[r²SCAN] chlorine-doped anatase TiO₂ (I41/amd), 3.12% O-site substitution, 1.8×10²¹ cm⁻³, periodic array of neutral dopants, at the undoped r2SCAN lattice, site symmetry m, no spin-orbit coupling (remark: the same calculation in HSE06 missed its lab check; the Fermi level is uncertain): Fermi level position above the VBM = 3.171 eV
[HSE06 on r2SCAN geometries] MgZnO2 (Pmc21) with Ce on 6.25% of the Mg sites (1.3×10²¹ cm⁻³), ordered alloy, periodic array of neutral dopants, at the undoped r2SCAN lattice, no spin-orbit coupling (remark: this method missed its lab check): Fermi level position above the VBM = 4.863 eV, blue shift of the absorption edge = 1.034 eV, optical (conductivity) effective mass of electrons = 0.481 m₀, bare free-carrier plasmon energy = 1.95 eV
[LAK on r2SCAN geometries] heavily Si-doped GaAlAs₂ (P-4m2) with 3.12% substitution on the Al sublattice (3.4×10²⁰ cm⁻³), ordered alloy, periodic array of neutral dopants, at the undoped r2SCAN lattice, no spin-orbit coupling (remark: the same calculation in HSE06 missed its lab check; the sampled k-points may miss some valleys): Fermi level position above the VBM = 2.095 eV, blue shift of the absorption edge = 0.153 eV, optical (conductivity) effective mass of electrons = 0.311 m₀, bare free-carrier plasmon energy = 1.23 eV
[r²SCAN] Sn_B-doped cubic BN (F-43m) at 3.12% B-site occupancy (2.7×10^21 cm^-3), periodic array of neutral dopants, at the undoped r2SCAN lattice, no spin-orbit coupling (remark: the same calculation in HSE06 missed its lab check): Fermi level position above the VBM = 5.486 eV, optical (conductivity) effective mass of electrons = 0.484 m₀, bare free-carrier plasmon energy = 2.75 eV
[r²SCAN] substitutionally W-doped MgZnO₂ (Pmc21), W_Mg on 3.12% of the Mg sites, 6.6×10²⁰ cm⁻³, ordered alloy, periodic array of neutral dopants, at the undoped r2SCAN lattice, site symmetry m, no spin-orbit coupling (remark: the same calculation in HSE06 missed its lab check; another form is close in energy, and other methods may prefer it): Fermi level position above the VBM = 3.408 eV, blue shift of the absorption edge = 0.760 eV, optical (conductivity) effective mass of electrons = 0.481 m₀, bare free-carrier plasmon energy = 1.38 eV
[LAK on r2SCAN geometries] P42/mnm SnO₂ with [I_O] = 1.7×10²¹ cm⁻³ (3.12% of O sites), periodic array of neutral dopants, at the undoped r2SCAN lattice, site symmetry m, no spin-orbit coupling (remark: the same calculation in HSE06 missed its lab check; the host is distorted throughout the cell; another form is close in energy, and other methods may prefer it; the Fermi level is uncertain): Fermi level position above the VBM = 3.912 eV, blue shift of the absorption edge = 1.960 eV
[LAK on r2SCAN geometries] InGaZnO4 (R3m) with La on 6.25% of the Zn sites (7.7×10²⁰ cm⁻³), crystal with Ga and Zn in separate layers, periodic array of neutral dopants, at the undoped r2SCAN lattice, no spin-orbit coupling (remark: the same calculation in HSE06 missed its lab check): Fermi level position above the VBM = 3.037 eV, blue shift of the absorption edge = 1.067 eV, optical (conductivity) effective mass of electrons = 0.400 m₀, bare free-carrier plasmon energy = 1.63 eV
[r²SCAN] ZnO:Mo (P63mc, [Mo] = 2.6×10²¹ cm⁻³, 6.25% of Zn sites), periodic array of neutral dopants, at the undoped r2SCAN lattice, site symmetry m, no spin-orbit coupling (remark: the same calculation in HSE06 missed its lab check; another form is close in energy, and other methods may prefer it; the Fermi level is uncertain): Fermi level position above the VBM = 2.878 eV, blue shift of the absorption edge = 1.864 eV
[r²SCAN] α-phase Ga₂O₃ (R-3c) where H occupies 1.04% of the O sites, dopant density 6.5 × 10²⁰ cm⁻³, periodic array of neutral dopants, at the undoped r2SCAN lattice, no spin-orbit coupling (remark: the same calculation in HSE06 missed its lab check; the Fermi level is uncertain): Fermi level position above the VBM = 4.406 eV
[r²SCAN] InN (space group P6_3mc) doped with 8.9×10²⁰ cm⁻³ of C replacing 2.78% of the In atoms, periodic array of neutral dopants, at the undoped r2SCAN lattice, site symmetry m, no spin-orbit coupling (remark: the same calculation in HSE06 missed its lab check): Fermi level position above the VBM = 1.484 eV, blue shift of the absorption edge = 1.575 eV, optical (conductivity) effective mass of electrons = 0.487 m₀, bare free-carrier plasmon energy = 1.59 eV
[r²SCAN] rutile GeO₂ (P42/mnm) doped with Ta on 2.08% of the Ge sites (7.5×10²⁰ cm⁻³), periodic array of neutral dopants, at the undoped r2SCAN lattice, no spin-orbit coupling (remark: the same calculation in HSE06 missed its lab check; dopant states pin the Fermi level, so the carrier count is an estimate): Fermi level position above the VBM = 2.972 eV, blue shift of the absorption edge = 0.587 eV
[TASK on r2SCAN geometries] MgZnO₂:Ce (space group Pmc2₁) with Ce substituting 12.5% of Mg, [Ce_Mg] = 2.6×10²¹ cm⁻³, ordered alloy, periodic array of neutral dopants, at the undoped r2SCAN lattice, no spin-orbit coupling (remark: the same calculation in HSE06 missed its lab check; the Fermi level is uncertain): Fermi level position above the VBM = 5.019 eV, blue shift of the absorption edge = 1.260 eV
[r²SCAN] InAlP2 (P-4m2) with Se on 3.12% of the P sites (6.8×10²⁰ cm⁻³), ordered alloy, periodic array of neutral dopants, at the undoped r2SCAN lattice, no spin-orbit coupling (remark: the same calculation in HSE06 missed its lab check; the sampled k-points may miss some valleys): Fermi level position above the VBM = 2.179 eV, optical (conductivity) effective mass of electrons = 0.429 m₀, bare free-carrier plasmon energy = 1.48 eV
[HSE06 on r2SCAN geometries] In-doped wurtzite CdS (P6₃mc) with In on 2.78% of the Cd sites (5.5×10²⁰ cm⁻³), periodic array of neutral dopants, at the undoped r2SCAN+rVV10 lattice, no spin-orbit coupling (remark: this method missed its lab check): Fermi level position above the VBM = 3.027 eV, blue shift of the absorption edge = 0.964 eV, optical (conductivity) effective mass of electrons = 0.365 m₀, bare free-carrier plasmon energy = 1.45 eV
[HSE06 on r2SCAN geometries] wurtzite CdS (P63mc) with Br on 2.78% of the S sites (5.5×10²⁰ cm⁻³), periodic array of neutral dopants, at the undoped r2SCAN+rVV10 lattice, no spin-orbit coupling (remark: this method missed its lab check): Fermi level position above the VBM = 3.106 eV, blue shift of the absorption edge = 1.043 eV, optical (conductivity) effective mass of electrons = 0.356 m₀, bare free-carrier plasmon energy = 1.47 eV
[r²SCAN] Te-substituted AlSb (F-43m, 3.12% Te occupancy on the Sb site, 5.4×10²⁰ cm⁻³), periodic array of neutral dopants, at the undoped r2SCAN+rVV10 lattice, no spin-orbit coupling (remark: the same calculation in HSE06 missed its lab check; the sampled k-points may miss some valleys): Fermi level position above the VBM = 1.652 eV, optical (conductivity) effective mass of electrons = 0.421 m₀, bare free-carrier plasmon energy = 1.32 eV